Calculated properties

compound  symmetry  case  method  remark  result
β-Si3N4(0001) surface terminated with 6.0 NH2 and 6.0 NH per nm²  -  band of the bend of NH bonded to Ru and Si (mixed with the bend of CH bonded to two C and Ru; the higher in wavenumber of 2 such; one mode per cell) at the reacting site after the step N-H* + RuCp2 → N-Ru(C5H5)* + CpH, 1.5 nm² supercell  r2SCAN+rVV10  such values missed their lab check in r2SCAN+rVV10; the product may have lower forms  harmonic wavenumber 1029 cm-1
ZB gallium arsenide  -  beryllium–arsenic defect pair (Be_Ga–As_Ga), charge +1, Cs symmetry, local vibrational mode: the highest of 3  PBEsol at r2SCAN's lattice  -  harmonic wavenumber (64-site cell, one k-point) 511 cm-1
alpha-quartz silica  -  zirconium–sulfur defect pair (Zr_Si–S_O), charge +3, C1 symmetry, local vibrational mode: the only one, mainly a stretch of O-S, in a phonon gap  RPBE at r2SCAN's lattice  its lab check passed, but had no case like this; may lie within the host's longitudinal optical band  harmonic wavenumber 842 cm-1
zinc-blende indium phosphide  F-43m  cadmium–carbon defect pair (Cd_In–C_P), charge -1, C3v symmetry, local vibrational mode: the highest of 2, 2-fold degenerate  r2SCAN  a nearby empty level may soften the modes too much; may depend on the cell's size and k-points  harmonic wavenumber 531 cm-1; harmonic wavenumber (¹³C in place of ¹²C at the defect's C) 511 cm-1
amorphous InGaZnO4 with 6.9 OH per nm²  -  band of the O-H stretch of hydrogen-bonded OH bonded to In and Zr (one mode per cell) at the reacting site before the step O-ZrCl3* + H2O → O-ZrCl2(OH)* + HCl (earlier: ZrCl4 binds at O-H and loses Cl as HCl), 1.2 nm² cell  PBEsol  such values missed their lab check in r2SCAN+rVV10; one small patch, and a learned potential made the glass; other bonds also changed, which the equation doesn't show  harmonic wavenumber 1773 cm-1
hexagonal La2O3  P-3m1  Hf on La's site next to interstitial H, charge 0, at a 4-fold site of O, Cs symmetry, local vibrational mode: the 3rd highest of 5  RPBE at r2SCAN's lattice  -  harmonic wavenumber (70-site cell, one k-point) 786 cm-1
half a monolayer of O in threefold-hollow sites on Mo(110), 2×1  -  band of the rock of CH3 bonded to Si (mixed with the antisymmetric Si-C stretch of CH3 bonded to Si; the 2nd highest in wavenumber of 3 such; 2 modes per cell) at the reacting site after the step SiMe3(NMe2) → SiMe3* + NMe2*, 1.1 nm² supercell  rev-vdW-DF2  such values missed their lab check in r2SCAN+rVV10; the product may have lower forms  harmonic wavenumber (intensity-weighted mean) 745 cm-1
h-BN  P63/mmc  C on B's site next to a vacancy of B, at the measured lattice, charge -2, C1 symmetry, local vibrational mode: the only one, mainly a stretch of N-C  RPBE  -  harmonic wavenumber 1614 cm-1
clean TiN(100) slab  -  band of the antisymmetric Ti-N stretch of N bonded to Mo and five Ti (the lower in wavenumber of 2 such; one mode per cell) at the reacting site after the step MoO2Cl2 → MoO2Cl* + Cl*, 1.2 nm² supercell  PBEsol  such values missed their lab check in r2SCAN+rVV10; the product may have lower forms  harmonic wavenumber 518 cm-1
hydroxylated (-111)-oriented monoclinic HfO2 surface with 2.3 × 10¹⁴ terminal and 2.3 × 10¹⁴ bridging OH per cm²  -  band of the bend of CH bonded to two C and Ru (mixed with the C-C stretch of CH bonded to two C and Ru; the highest in wavenumber of 6 such; 2 modes per cell) at the reacting site after the step O-H* + RuCp2 → O-Ru(C5H5)* + CpH, 1.3 nm² supercell  r2SCAN+rVV10  such values missed their lab check in r2SCAN+rVV10; the product may have lower forms  harmonic wavenumber (intensity-weighted mean) 1429 cm-1
pristine Ru(0001)  -  band of the twist of CH2 bonded to C and three Ru (one mode per cell) at the reacting site before the step ZnEt* → Zn* + Et* (earlier: ZnEt2 dissociates at its bond to Et), 1.0 nm² supercell  rev-vdW-DF2  such values missed their lab check in r2SCAN+rVV10  harmonic wavenumber 1325 cm-1
α-gallium nitride  -  lithium–fluorine defect pair (Li_Ga–F_N), charge 0, Cs symmetry, local vibrational mode: the 3rd highest of 6, mostly of atoms other than the defect's Li and F, in a phonon gap  RPBE at r2SCAN's lattice  its lab check passed, but had no case like this  harmonic wavenumber (72-site cell, one k-point) 505 cm-1
beta-Ga2O3  C2/m  N on O's site next to Ti on Ga's site, charge 0, at a 3-fold site of O and a 6-fold site of Ga, Cs symmetry, local vibrational mode: the only one, mainly a stretch of Ti-N  r2SCAN  its lab check passed, but had no case like this  harmonic wavenumber 919 cm-1; harmonic wavenumber (¹⁵N in place of ¹⁴N at the defect's N) 894 cm-1; harmonic wavenumber (⁴⁶Ti in place of ⁴⁸Ti at a Ti 1.79 Å from the defect's N) 921 cm-1
p(2×2)-O on Ir(111) at a quarter monolayer in fcc hollows  -  band of the Ru-C stretch of CH bonded to two C and Ru (one mode per cell) at the reacting site after the step RuCp2 → C10H9Ru* + H* (RuCp2 dissociates at a C-H bond of a ring), 1.0 nm² supercell  rev-vdW-DF2  such values missed their lab check in r2SCAN+rVV10; the product may have lower forms  harmonic wavenumber 421 cm-1
diamond-cubic germanium  -  lithium–indium defect pair (Li_i–In_Ge), at the measured lattice, charge 0, C3v symmetry, local vibrational mode: the highest of 2, mainly a stretch of In-Li  r2SCAN  -  harmonic wavenumber 380 cm-1; harmonic wavenumber (64-site cell, one k-point) 386 cm-1; harmonic wavenumber (⁶Li in place of ⁷Li at the defect's Li) 407 cm-1
AlN(10-10) with all Al on-top sites singly occupied by NH2 and all N on-top sites by H  -  band of the bend of NH bonded to three Al (the 2nd highest in wavenumber of 3 such; one mode per cell) at the reacting site after the step N-H* + N-Hf(NH2)3* → (N)2Hf(NH2)2* + NH3 (earlier: HfCl4 binds at N-H and loses Cl as HCl, then NH3 replaces the grafted group's Cl with NH2, releasing HCl (three times)), 0.9 nm² supercell  rev-vdW-DF2  the product may have lower forms  harmonic wavenumber 995 cm-1